Calculated properties

SrGa8Ge3Br32 (space group C2/m) by rev-vdW-DF2 → magnetization M 0.00 Bohr magnetons per atom
ZnAlSbTe (space group R3m), neutral Te vacancy, Te-rich by r²SCAN+rVV10 → formation energy 3.57 eV
chalcopyrite BeGeN2 by r2SCAN → bulk modulus 209 GPa
BiZn2FeTi2(PO4)6 (space group R3), gap: own, wavelength: 589, thickness: 500 by r²SCAN+U with independent particles and r²SCAN+U's gap, at long wavelengths → static refractive index in the independent-particle approximation 1.94, zero-frequency birefringence at the independent-particle level 0.007
Ti3Ru4Si (space group R-3m) by r2SCAN (remark: 56% if the elements aren't told apart) → percentage of total facet area from the dominant form in the equilibrium morphology 30.2 %
β-erbium pyrosilicate by HSE06 → formation enthalpy -3.40 eV per atom
Nb2W3Mo2 (space group I4/mmm), elements: metals by r2SCAN → lowest E_f (antisite pair) -0.01 eV
Mn7AuN2 (space group P4/mmm) by r2SCAN → bulk modulus 138 GPa
(120)-oriented Sc4AgAlSi4 surface (space group P4/m) by r2SCAN → electron work function 3.60 eV
Ca2Pd2Al (space group C2/c) by r2SCAN → modulus of rigidity (G) 30 GPa, tensile modulus 79 GPa
RbGa7 (space group R-3m) by r2SCAN → density ρ 5.30 g/cm^3, energy relative to competing phases -37 meV/atom, crystal binding energy relative to isolated atoms 2.73 eV per atom, total density of states (TDOS) at EF 0.20 per eV per atom
(031)-oriented TaV3C2 surface (space group Imma) by r2SCAN → electron work function 4.21 eV